Computed values

Within mBEEF, CdSbSe3 (space group R-3) (remark: doubtful: it includes the strain energy of another functional's geometry) is found to have a formation energy of -0.21 eV/atom.
GaSb2BAs4 (space group P3m1) was studied in DFT (r2SCAN), where its formation energy equals 0.17 eV/atom.
Within DFT (PBEsol), RbLi2BiBr6 (space group R-3) is found to have a formation energy of -1.42 eV/atom.
Within DFT-LDA, HgZnSe2 (space group Pmn21) (remark: doubtful: it includes the strain energy of another functional's geometry) is found to have a formation energy of -0.42 eV/atom.
Within TPSS, SrGeF6 (space group Fm-3m) (remark: doubtful: it includes the strain energy of another functional's geometry) is found to have a formation energy of -3.07 eV/atom.
Within rev-vdW-DF2, In2AlAs3 (space group Cm) is found to have a formation energy of -0.06 eV/atom.
antiperovskite Sc3AlC was studied in PET-MAD-S 1.6 (machine-learned potential), where its formation energy equals -0.72 eV/atom.
Within r2SCAN+D3(BJ), Ag3PO4 (space group P-3m1) is found to have a formation energy of -1.22 eV/atom. In the lab, Ag3PO4 (cubic, P-43n) shows a formation enthalpy of -1.28 eV/atom (298 K).